Computed values

formula & method & remark & Δ$_{r}$E for separately adsorbed species [eV] \\
\hline
the reaction cyclo[C(CC)CCH(O)CHCHCH]* → cyclo[C(CC)CCH(O)CCHCH]* + H* on Mo(111) & optB88-vdW//rev-vdW-DF2 & not checked against measurements & 0.47 \\